Computed values

YNiHgSi2 (I-4m2)
functional: mBEEF
electronic density of states near the Fermi level (within about 0.2 eV): 0.234 states/eV per atom

BaCd3Te4 (P4/mmm), on the lattice of BaCa3Te4
functional: LDA
electronic density of states near the Fermi level (within about 0.2 eV): 0.509 states/eV per atom

CrB-type CaSi (Cmcm), -3% uniaxial strain along [100], other dimensions held
functional: HSE06
electronic density of states near the Fermi level (within about 0.2 eV): 0.332 states/eV per atom
mean magnitude of the group velocity on the Fermi surface: 4.637 10⁵ m/s
total energy per atom referenced to zero strain: 7.222 meV atom⁻¹
uniaxial stress σ (positive in tension): -3.313 GPa

Mg2Y3Al (P-3m1)
functional: PBEsol
electronic density of states near the Fermi level (within about 0.2 eV): 0.988 states/eV per atom
Voigt–Reuss–Hill shear modulus: 30.78 GPa
E_Hill: 77.06 GPa
elastic constant C11: 110.4 GPa
elastic constant C12: 30.12 GPa
elastic constant C13: 16.01 GPa

PdAuZn (I4mm), +2.25% biaxial strain in the (001) plane
functional: PBEsol
electronic density of states near the Fermi level (within about 0.2 eV): 0.324 states/eV per atom
mean magnitude of the group velocity on the Fermi surface: 8.221 10⁵ m/s
total energy per atom referenced to zero strain: 1.528 meV atom⁻¹
⟨σ∥⟩ (tension positive): 0.215 GPa

cubic Laves phase NbCr2, +1% biaxial strain in the (001) plane
functional: r2SCAN
electronic density of states near the Fermi level (within about 0.2 eV): 0.990 states/eV per atom
total energy per atom referenced to zero strain: 1.803 meV atom⁻¹
⟨σ∥⟩ (tension positive): 2.092 GPa

Zr3ON (R32)
functional: LAK
electronic density of states near the Fermi level (within about 0.2 eV): 0.397 states/eV per atom

TaAu2Cu (P4mm)
functional: WC
electronic density of states near the Fermi level (within about 0.2 eV): 0.622 states/eV per atom

CaZn2Al2 (P4/nmm)
functional: BEEF-vdW
remark: doubtful
electronic density of states near the Fermi level (within about 0.2 eV): 0.350 states/eV per atom

HfZrCrMo3 (R3m)
functional: AM05
electronic density of states near the Fermi level (within about 0.2 eV): 0.578 states/eV per atom

BaCd4La (F-43m), on the lattice of BaMg4La
functional: BEEF-vdW
electronic density of states near the Fermi level (within about 0.2 eV): 0.854 states/eV per atom

HfRhNiCu (Pmmm)
functional: LDA
electronic density of states near the Fermi level (within about 0.2 eV): 0.301 states/eV per atom
mean magnitude of the group velocity on the Fermi surface: 2.871 10⁵ m/s